DFT results

[transition-state theory on rev-vdW-DF2//r2SCAN+rVV10] bare W(110), reaction [C2H6N]* + WF6 → F* + [C2H6N]WF5 at a full inhibitor layer of bis(dimethylamino)dimethylsilane (bound by SiMe2(NMe2)2 → SiC4H12N* + C2H6N*; 1.3 per nm²), 1.48 nm² cell, gas at 10 Pa (remark: not checked against measurements; other bonds change too; with estimated vibrations): Arrhenius activation energy for product desorption into the gas phase at 400 °C = 0.89 eV, log10(k_des/s⁻¹) of the gaseous product at 400 °C = 12.9
[transition-state theory on ωB97M-V//r2SCAN+rVV10] adsorbate-free amorphous HfO₂, Mo(CO)6 adsorbed, 1.19 nm² cell, gas at 10 Pa (remark: not checked against measurements; one patch of a glass that a learned potential made): common logarithm of the fraction of sites occupied by the intact molecule at equilibrium at 250 °C, disregarding reactions = -2.8
[HSE06-D3(BJ)//r2SCAN+rVV10] SiOCH model surface of methylated a-SiO₂ (2.8 Si-CH₃/nm², 1.4 OH/nm²), reaction O-H* + Mn(EtCp)2 → O-Mn(EtCp)* + EtCpH (Mn(EtCp)2 = bis(ethylcyclopentadienyl)manganese), 1.45 nm² cell (remark: not checked against measurements; one patch of a glass that a learned potential made; the slab may have a lower form): energy of desorption of the volatile product = 0.93 eV
[transition-state theory on rev-vdW-DF2//r2SCAN+rVV10] TiN(111), with a full layer of O in the places of the next N, and H on one O in three, WCl5 adsorbed, 0.93 nm² cell (remark: not checked against measurements; crowded by its periodic images; includes a surface proton's move; the adsorbed molecule is an ion): Arrhenius parameter Ea of molecular desorption at 250 °C = 1.20 eV, 150 °C rate constant for desorption as the intact molecule, as log10(k/s⁻¹) = 4.2, 250 °C rate constant for desorption as the intact molecule, as log10(k/s⁻¹) = 7.0, 350 °C rate constant for desorption as the intact molecule, as log10(k/s⁻¹) = 8.8, 450 °C rate constant for desorption as the intact molecule, as log10(k/s⁻¹) = 10.2
[transition-state theory on r2SCAN+rVV10] clean (111) surface of copper, reaction C8H18O3P* + H2O → OctPO3H2 + OH* at a full inhibitor layer of octylphosphonic acid (bound by OctPO3H2 → PC8H18O3* + ½ H2; 5.4 per nm²), 1.48 nm² cell, gas at 10 Pa (remark: this method missed its lab check on layers' densities and losses; other bonds change too; with estimated vibrations): Arrhenius activation energy for product desorption into the gas phase at 250 °C = 1.34 eV, log10 of the prefactor of desorption of the gaseous product in s⁻¹ at 250 °C = 23.5, log10(k_des/s⁻¹) of the gaseous product at 250 °C = 10.6
[r2SCAN+rVV10] bare Ru(0001), reaction C8H17S* + H2O → OctSH + OH* at a full inhibitor layer of 1-octanethiol (bound by OctSH → C8H17S* + ½ H2; 5.7 per nm²), 1.57 nm² cell: partial charge of the reacting S atom at the transition state from Bader analysis = -0.18 e, partial charge of the reacting O atom at the transition state from Bader analysis = -1.13 e, partial charge of the reacting H atom at the transition state from Bader analysis = 0.19 e